Simulation summary

Formula; expt.; Functional; Remark; Result
interface of AlP0.25As0.75 with Ga0.6875In0.3125P, (001) orientation, at the in-plane lattice constant of GaAs; -; HSE06 + spin-orbit coupling; -; "CBM of Ga0.6875In0.3125P relative to AlP0.25As0.75 0.247 eV; VBM of AlP0.25As0.75 relative to Ga0.6875In0.3125P -0.227 eV; calculated band gap of AlP0.25As0.75 1.941 eV; calculated band gap of Ga0.6875In0.3125P 1.960 eV"
interface of Ge0.28125Si0.71875 with Si0.875Ge0.0625Sn0.0625, (001) orientation, at the in-plane lattice constant of Si; -; HSE06 + spin-orbit coupling; -; "CBM of Si0.875Ge0.0625Sn0.0625 relative to Ge0.28125Si0.71875 -0.091 eV; VBM of Ge0.28125Si0.71875 relative to Si0.875Ge0.0625Sn0.0625 -0.002 eV; calculated band gap of Ge0.28125Si0.71875 0.915 eV; calculated band gap of Si0.875Ge0.0625Sn0.0625 0.822 eV"
interface of Ga0.1875In0.8125P with Al0.6875In0.3125As, (001) orientation, at the in-plane lattice constant of GaAs0.5Sb0.5; -; HSE06 + spin-orbit coupling; -; "CBM of Al0.6875In0.3125As relative to Ga0.1875In0.8125P 0.429 eV; VBM of Ga0.1875In0.8125P relative to Al0.6875In0.3125As -0.087 eV; calculated band gap of Ga0.1875In0.8125P 1.377 eV; calculated band gap of Al0.6875In0.3125As 1.719 eV"
interface of Ga0.6875In0.3125Sb with InSb0.125As0.875, (110) orientation, at the in-plane lattice constant of GaSb; -; HSE06 + spin-orbit coupling; -; "CBM of InSb0.125As0.875 relative to Ga0.6875In0.3125Sb -0.808 eV; VBM of Ga0.6875In0.3125Sb relative to InSb0.125As0.875 0.548 eV; calculated band gap of Ga0.6875In0.3125Sb 0.406 eV; calculated band gap of InSb0.125As0.875 0.147 eV"
interface of Sn0.0625Si0.9375 with Ge0.59375Si0.40625, (001) orientation, at the in-plane lattice constant of Si0.5Ge0.5; -; HSE06 + spin-orbit coupling; -; "CBM of Ge0.59375Si0.40625 relative to Sn0.0625Si0.9375 0.387 eV; VBM of Sn0.0625Si0.9375 relative to Ge0.59375Si0.40625 -0.291 eV; calculated band gap of Sn0.0625Si0.9375 0.859 eV; calculated band gap of Ge0.59375Si0.40625 0.955 eV"
interface of Ge with In0.0625Ga0.9375As0.9375P0.0625, (110) orientation, at the in-plane lattice constant of GaAs; -; HSE06 + spin-orbit coupling; this method failed a lab check: barrier for electrons; CBM of In0.0625Ga0.9375As0.9375P0.0625 relative to Ge -0.031 eV
interface of β-Al1.25In0.5Ga0.25O3 with β-Ga1.75In0.25O3, (010) orientation, at the in-plane lattice constant of β-Ga1.75In0.25O3; -; a dielectric-dependent hybrid + spin-orbit coupling; -; "CBM of β-Ga1.75In0.25O3 relative to β-Al1.25In0.5Ga0.25O3 -0.653 eV; calculated band gap of β-Al1.25In0.5Ga0.25O3 5.499 eV; calculated band gap of β-Ga1.75In0.25O3 4.747 eV"
Si0.59375Ge0.3125Sn0.09375/Ge on Si0.25Ge0.75(110); -; HSE06 + spin-orbit coupling; -; "CBM of Ge relative to Si0.59375Ge0.3125Sn0.09375 0.189 eV; VBM of Si0.59375Ge0.3125Sn0.09375 relative to Ge -0.404 eV; calculated band gap of Si0.59375Ge0.3125Sn0.09375 0.861 eV; calculated band gap of Ge 0.646 eV"
interface of Al0.4375Ga0.5625As0.25Sb0.75 with Ga0.125Al0.875Sb, (001) orientation, at the in-plane lattice constant of GaSb; -; HSE06 + spin-orbit coupling; -; "CBM of Ga0.125Al0.875Sb relative to Al0.4375Ga0.5625As0.25Sb0.75 0.275 eV; VBM of Al0.4375Ga0.5625As0.25Sb0.75 relative to Ga0.125Al0.875Sb 0.128 eV; calculated band gap of Al0.4375Ga0.5625As0.25Sb0.75 0.991 eV; calculated band gap of Ga0.125Al0.875Sb 1.394 eV"
interface of Zn0.875Hg0.125Se with MgSe0.1875S0.8125, (001) orientation, at the in-plane lattice constant of MgS; -; HSE06 + spin-orbit coupling; -; "CBM of MgSe0.1875S0.8125 relative to Zn0.875Hg0.125Se 0.829 eV; VBM of Zn0.875Hg0.125Se relative to MgSe0.1875S0.8125 1.427 eV; calculated band gap of Zn0.875Hg0.125Se 1.847 eV; calculated band gap of MgSe0.1875S0.8125 4.103 eV"
interface of β-Ga1.75Al0.25O3 with β-Ga0.75Al1.25O3, (−201) orientation, at the in-plane lattice constant of β-Ga0.75Al1.25O3; -; a dielectric-dependent hybrid + spin-orbit coupling; -; "CBM of β-Ga0.75Al1.25O3 relative to β-Ga1.75Al0.25O3 0.915 eV; calculated band gap of β-Ga1.75Al0.25O3 5.501 eV; calculated band gap of β-Ga0.75Al1.25O3 6.704 eV"
interface of AlP0.125As0.875 with Ga0.3125Al0.6875As, (001) orientation, at the in-plane lattice constant of GaAs; -; HSE06 + spin-orbit coupling; -; "CBM of Ga0.3125Al0.6875As relative to AlP0.125As0.875 0.219 eV; VBM of AlP0.125As0.875 relative to Ga0.3125Al0.6875As -0.238 eV; calculated band gap of AlP0.125As0.875 1.974 eV; calculated band gap of Ga0.3125Al0.6875As 1.954 eV"
interface of Mg0.5Hg0.5Te with Mg0.8125Hg0.1875Te, (001) orientation, at the in-plane lattice constant of CdTe; -; HSE06 + spin-orbit coupling; -; "CBM of Mg0.8125Hg0.1875Te relative to Mg0.5Hg0.5Te 0.502 eV; VBM of Mg0.5Hg0.5Te relative to Mg0.8125Hg0.1875Te 0.343 eV; calculated band gap of Mg0.5Hg0.5Te 1.164 eV; calculated band gap of Mg0.8125Hg0.1875Te 2.010 eV"
interface of InP0.6875As0.3125 with InP0.5As0.5, (001) orientation, at the in-plane lattice constant of InP; -; HSE06 + spin-orbit coupling; -; "CBM of InP0.5As0.5 relative to InP0.6875As0.3125 -0.081 eV; VBM of InP0.6875As0.3125 relative to InP0.5As0.5 -0.105 eV; calculated band gap of InP0.6875As0.3125 1.020 eV; calculated band gap of InP0.5As0.5 0.834 eV"
interface of Ga0.8125In0.1875N with Ga0.25Al0.75N, (0001) orientation, at the in-plane lattice constant of GaN; -; HSE06 + spin-orbit coupling; -; "CBM of Ga0.25Al0.75N relative to Ga0.8125In0.1875N 1.450 eV; calculated band gap of Ga0.8125In0.1875N 2.385 eV; calculated band gap of Ga0.25Al0.75N 4.544 eV"
interface of Ge0.03125Si0.96875 with Ge0.25Si0.75, (001) orientation, at the in-plane lattice constant of Si0.25Ge0.75; -; HSE06 + spin-orbit coupling; -; "CBM of Ge0.25Si0.75 relative to Ge0.03125Si0.96875 0.177 eV; VBM of Ge0.03125Si0.96875 relative to Ge0.25Si0.75 -0.102 eV; calculated band gap of Ge0.03125Si0.96875 0.629 eV; calculated band gap of Ge0.25Si0.75 0.704 eV"
interface of Al0.25Ga0.75As0.5625Sb0.4375 with In0.25Ga0.75As0.75Sb0.25, (001) orientation, at the in-plane lattice constant of InP; -; HSE06 + spin-orbit coupling; -; "CBM of In0.25Ga0.75As0.75Sb0.25 relative to Al0.25Ga0.75As0.5625Sb0.4375 -0.450 eV; VBM of Al0.25Ga0.75As0.5625Sb0.4375 relative to In0.25Ga0.75As0.75Sb0.25 -0.031 eV; calculated band gap of Al0.25Ga0.75As0.5625Sb0.4375 1.015 eV; calculated band gap of In0.25Ga0.75As0.75Sb0.25 0.534 eV"
ZnS0.1875Se0.8125/MgS0.9375Te0.0625 on GaAs(001); -; HSE06 + spin-orbit coupling; -; "CBM of MgS0.9375Te0.0625 relative to ZnS0.1875Se0.8125 0.475 eV; VBM of ZnS0.1875Se0.8125 relative to MgS0.9375Te0.0625 0.758 eV; calculated band gap of ZnS0.1875Se0.8125 2.399 eV; calculated band gap of MgS0.9375Te0.0625 3.631 eV"
interface of Ga0.1875In0.8125P with Al0.0625In0.9375P, (001) orientation, at the in-plane lattice constant of InP; -; HSE06 + spin-orbit coupling; -; "CBM of Al0.0625In0.9375P relative to Ga0.1875In0.8125P 0.026 eV; VBM of Ga0.1875In0.8125P relative to Al0.0625In0.9375P 0.089 eV; calculated band gap of Ga0.1875In0.8125P 1.368 eV; calculated band gap of Al0.0625In0.9375P 1.483 eV"
interface of β-Al0.5In0.25Ga1.25O3 with β-Ga1.25Al0.75O3, (010) orientation, at the in-plane lattice constant of β-Al0.5In0.25Ga1.25O3; -; a dielectric-dependent hybrid + spin-orbit coupling; -; "CBM of β-Ga1.25Al0.75O3 relative to β-Al0.5In0.25Ga1.25O3 0.512 eV; calculated band gap of β-Al0.5In0.25Ga1.25O3 5.135 eV; calculated band gap of β-Ga1.25Al0.75O3 5.718 eV"
interface of Al0.75In0.25P with In0.125Al0.875P0.6875Sb0.3125, (110) orientation, at the in-plane lattice constant of GaAs; -; HSE06 + spin-orbit coupling; -; "CBM of In0.125Al0.875P0.6875Sb0.3125 relative to Al0.75In0.25P -0.097 eV; VBM of Al0.75In0.25P relative to In0.125Al0.875P0.6875Sb0.3125 -0.731 eV; calculated band gap of Al0.75In0.25P 2.154 eV; calculated band gap of In0.125Al0.875P0.6875Sb0.3125 1.326 eV"
interface of Cd0.8125Mg0.1875Se0.375Te0.625 with CdTe, (001) orientation, at the in-plane lattice constant of CdTe; -; HSE06 + spin-orbit coupling; -; "CBM of CdTe relative to Cd0.8125Mg0.1875Se0.375Te0.625 0.116 eV; VBM of Cd0.8125Mg0.1875Se0.375Te0.625 relative to CdTe -0.192 eV; calculated band gap of Cd0.8125Mg0.1875Se0.375Te0.625 1.342 eV; calculated band gap of CdTe 1.266 eV"
GaAs0.4375P0.5625/GaP on GaP(001); -; HSE06 + spin-orbit coupling; -; "CBM of GaP relative to GaAs0.4375P0.5625 0.013 eV; VBM of GaAs0.4375P0.5625 relative to GaP 0.353 eV; calculated band gap of GaAs0.4375P0.5625 1.851 eV; calculated band gap of GaP 2.218 eV"
interface of AlSb with GaSb, (110) orientation, at the in-plane lattice constant of AlSb; the interface of GaSb with AlSb: conduction band offset 0.51 eV (in size, (100) face, AlSb on GaSb(100), photoemission), valence band offset 0.4 eV (in size, superlattice, photoemission); HSE06 + spin-orbit coupling; -; "CBM of GaSb relative to AlSb -0.607 eV; VBM of AlSb relative to GaSb -0.495 eV; calculated band gap of AlSb 1.543 eV; calculated band gap of GaSb 0.441 eV"
interface of Ga0.875Al0.125As with Ga0.9375In0.0625As, (001) orientation, at the in-plane lattice constant of GaAs; -; HSE06 + spin-orbit coupling; -; "CBM of Ga0.9375In0.0625As relative to Ga0.875Al0.125As -0.143 eV; VBM of Ga0.875Al0.125As relative to Ga0.9375In0.0625As -0.104 eV; calculated band gap of Ga0.875Al0.125As 1.439 eV; calculated band gap of Ga0.9375In0.0625As 1.191 eV"
interface of Ga0.0625In0.9375P with Ga0.875In0.125As, (001) orientation, at the in-plane lattice constant of InP; -; HSE06 + spin-orbit coupling; -; "CBM of Ga0.875In0.125As relative to Ga0.0625In0.9375P -0.194 eV; VBM of Ga0.0625In0.9375P relative to Ga0.875In0.125As -0.555 eV; calculated band gap of Ga0.0625In0.9375P 1.365 eV; calculated band gap of Ga0.875In0.125As 0.616 eV"
Si0.125Ge0.875/Si on Si(001); -; HSE06 + spin-orbit coupling; -; "CBM of Si relative to Si0.125Ge0.875 -0.329 eV; VBM of Si0.125Ge0.875 relative to Si 0.918 eV; calculated band gap of Si0.125Ge0.875 0.534 eV; calculated band gap of Si 1.123 eV"
Al0.5Ga0.5N/In0.0625Al0.9375N on AlN(0001); -; HSE06 + spin-orbit coupling; -; "CBM of In0.0625Al0.9375N relative to Al0.5Ga0.5N 0.350 eV; calculated band gap of Al0.5Ga0.5N 4.367 eV; calculated band gap of In0.0625Al0.9375N 4.974 eV"
interface of Ga0.6875In0.3125P with Ga0.1875Al0.8125As, (001) orientation, at the in-plane lattice constant of GaAs; -; HSE06 + spin-orbit coupling; -; "CBM of Ga0.1875Al0.8125As relative to Ga0.6875In0.3125P -0.041 eV; VBM of Ga0.6875In0.3125P relative to Ga0.1875Al0.8125As 0.049 eV; calculated band gap of Ga0.6875In0.3125P 1.960 eV; calculated band gap of Ga0.1875Al0.8125As 1.967 eV"
interface of InAs with In0.6875Ga0.3125As0.5625Sb0.4375, (001) orientation, at the in-plane lattice constant of GaSb; -; HSE06 + spin-orbit coupling; -; "CBM of In0.6875Ga0.3125As0.5625Sb0.4375 relative to InAs 0.269 eV; VBM of InAs relative to In0.6875Ga0.3125As0.5625Sb0.4375 -0.354 eV; calculated band gap of InAs 0.263 eV; calculated band gap of In0.6875Ga0.3125As0.5625Sb0.4375 0.178 eV"
interface of InAs with AlSb0.6875P0.3125, (001) orientation, at the in-plane lattice constant of InAs; -; HSE06 + spin-orbit coupling; -; "CBM of AlSb0.6875P0.3125 relative to InAs 1.004 eV; VBM of InAs relative to AlSb0.6875P0.3125 -0.114 eV; calculated band gap of InAs 0.300 eV; calculated band gap of AlSb0.6875P0.3125 1.190 eV"
interface of AlSb with Ga0.25Al0.75Sb, (001) orientation, at the in-plane lattice constant of AlSb; -; HSE06 + spin-orbit coupling; -; "CBM of Ga0.25Al0.75Sb relative to AlSb -0.016 eV; VBM of AlSb relative to Ga0.25Al0.75Sb -0.129 eV; calculated band gap of AlSb 1.543 eV; calculated band gap of Ga0.25Al0.75Sb 1.397 eV"